At the DFT-PBE level, the (010) β-NiAs2 surface (5.8 Å thin film) shows a surface energy of 0.99 J/m².
According to DFT-PBE, the (111) surface of L12 ScPd3 (Pm-3m) (4.6 Å film) (remark: doubtful: it includes the strain energy of another functional's geometry) has a surface energy of 1.43 J/m².
According to DFT (LDA), the (100) NiCo2Si6 surface (I4/mmm) (5.7 Å thin film) (remark: doubtful: it includes the strain energy of another functional's geometry) has a surface energy of 2.02 J/m².
According to DFT-PBEsol, the (11-20) MoN surface (P63/mmc) (7.1 Å thin film) has a surface energy of 2.69 J/m².
At the SevenNet-l3i5 (machine-learned potential) level, the (110) surface of SrCO3 (Pnma) (5.6 Å film) shows a surface energy of 0.49 J/m².
At the DFT-PBE level, the (0001) surface of hcp Ru (P63/mmc) (12.7 Å film) (remark: doubtful: it includes the strain energy of another functional's geometry) shows a surface energy of 2.60 J/m².
At the DFT-PBEsol level, the (010) MoW2NbSi8 surface (Cmmm) (4.0 Å thin film) shows a surface energy of 2.54 J/m².
According to DFT-PBE, the (11-20) Ga2PAs surface (P3m1) (5.9 Å thin film) (remark: doubtful: it includes the strain energy of another functional's geometry) has a surface energy of 0.58 J/m².
According to DFT-PBE, the (11-20) NiFe5 surface (R-3m) (3.9 Å thin film) has a surface energy of 1.27 J/m².
According to r2SCAN+D3(BJ), the (100) Ga3PSb2 surface (I-4m2) (6.3 Å thin film) (remark: doubtful: it includes the strain energy of another functional's geometry) has a surface energy of 0.77 J/m².
At the DFT-PBE level, the (110) NiMoSi surface (F-43m) (7.9 Å thin film) shows a surface energy of 1.70 J/m².
According to SevenNet-0 (machine-learned potential), the (11-20) PbBaS2 surface (R-3m) (4.3 Å thin film) has a surface energy of 0.28 J/m².
At the DFT (LDA) level, the (010) AlInN2 surface (Pmn21) (5.9 Å thin film) (remark: doubtful: it includes the strain energy of another functional's geometry) shows a surface energy of 3.68 J/m².
According to DFT-PBE, the (111) Sn2Au surface (Fm-3m) (15.3 Å thin film) (remark: doubtful: it includes the strain energy of another functional's geometry) has a surface energy of 0.35 J/m².
At the DFT (LDA) level, the (110) surface of TiMoSi4 (F222) (4.0 Å film) shows a surface energy of 2.23 J/m².
At the DFT-PBEsol level, the (100) Fe2BaPAs surface (I4mm) (5.8 Å thin film) (remark: doubtful) shows a surface energy of 1.62 J/m².
According to SevenNet-0 (machine-learned potential), a (001) slab of monteponite (CdO) (9.4 Å thin film) has a surface energy of 0.52 J/m². As measured, CdO (Fm-3m) has a mean surface energy of 0.5 J/m² (rough surface enthalpy from heat of dissolution of powder, heat of solution calorimetry).
At the r2SCAN+D4 level, the (110) surface of BaThTe4 (C2/m) (11.4 Å film) (remark: doubtful: it includes the strain energy of another functional's geometry) shows a surface energy of 0.61 J/m².
At the DFT-PBEsol level, the (11-20) surface of ZnSiN2 (P3m1) (10.7 Å film) (remark: doubtful: it includes the strain energy of another functional's geometry) shows a surface energy of 1.33 J/m².
According to DFT-PBE, the (110) MoZrSi surface (Fmmm) (6.6 Å thin film) has a surface energy of 2.24 J/m².
According to PET-OMat-S (machine-learned potential), the (110) HgCo2Ti surface (Fm-3m) (4.3 Å thin film) has a surface energy of 1.31 J/m².
According to optB88-vdW, the (001) scheelite-type ZrGeO4 surface (13.2 Å thin film) (remark: doubtful: it includes the strain energy of another functional's geometry) has a surface energy of 1.24 J/m².
At the DFT-PBEsol level, the (110) surface of Cu (Fm-3m) (5.0 Å film) shows a surface energy of 1.90 J/m². When Cu (Fm-3m) is measured, the mean surface energy is 1.67 J/m² (near melting point).
At the DFT-PBE level, the (110) cubic InN surface (5.4 Å thin film) shows a surface energy of 1.30 J/m².